Computed values

## gaseous Al(SiMe3)Cl⁺, singlet, rearranged, cation of: chloro(trimethylsilyl)aluminium
ωB97X-D3(BJ) results
ZPVE: 3.097 eV

## otherwise H-covered Si(001)-2×1, with its top layer of Ge, reaction C2H5* → H* + C2H4(g) (β-hydride elimination; the group's β H atom goes to the Ge atom that bore the alkyl) at the two atoms of one dimer (Ge-C2H5 and Ge-H), 2.36 nm² cell
HSE06-D3(BJ)//r2SCAN+rVV10 results
remark: not checked against measurements
ΔE to the non-interacting products (reaction energy): 1.64 eV